First-principles data

| Formula | Space group | Functional | Result |
|---|---|---|---|
| tetragonal Sr2IrCu3Ge4 | P-4m2 | DFT-r2SCAN | magnitude of e²qQ/h at the Ir site 120 MHz; highest-frequency Ir NQR line 59.9 MHz |
| orthorhombic Sr2HgF6 | Immm | DFT-r2SCAN | magnitude of e²qQ/h at the Hg site 10.4 MHz; highest-frequency Hg NQR line 5.86 MHz |
| TiIrSn | Pnma | DFT-r2SCAN | magnitude of e²qQ/h at the Ir site 199 MHz; highest-frequency Ir NQR line 113 MHz |
| rhombohedral ZrPd12Au6 | R-3 | DFT-r2SCAN | magnitude of e²qQ/h at the Au site 20.3 MHz; highest-frequency Au NQR line 11.6 MHz |
| LiIrB | Fddd | DFT-r2SCAN | magnitude of e²qQ/h at the Ir site 554 MHz; highest-frequency Ir NQR line 277 MHz |
| tetragonal LaIr4Sn6 | I-42m | DFT-r2SCAN | magnitude of e²qQ/h at the Ir site 138 MHz; highest-frequency Ir NQR line 72.6 MHz |
| LaIrGa4 | Cmcm | DFT-r2SCAN | magnitude of e²qQ/h at the Ir site 192 MHz; highest-frequency Ir NQR line 98.3 MHz |
| monoclinic CuHgUI6 | C2 | r²SCAN+rVV10 | magnitude of e²qQ/h at the Hg site 192 MHz; highest-frequency Hg NQR line 96.3 MHz |